The etch step CH3F(g) → CH3 (on 1 Zr) + F (on 1 Zr) (CH3F breaking its C-F bond) on bare (100) facet of ZrN (1.36 nm² supercell) was studied in r2SCAN+rVV10, where its Bader charge of the reacting C atom at the transition state equals 0.17 e and its Bader charge of the reacting F atom at the transition state equals -0.66 e.